First-principles data

crystal, case, method, remark, harmonic vibrational frequency [cm^-1]
hydroxylated α-Al₂O₃(0001) with a bridging OH density of 15.3 nm⁻², "band of the symmetric Al-O stretch of OH bonded to two Al and Ru (mixed with the Al-O stretch of O bonded to two Al and Ru; one mode per cell) at the reacting site after the step O-H* + RuCp2 → O-Ru(C5H5)* + CpH, computational cell 1.4 nm² in area", rev-vdW-DF2, "such values missed their lab check in r2SCAN+rVV10; the product may have lower forms; less sure, as it couples to atoms that were held", 630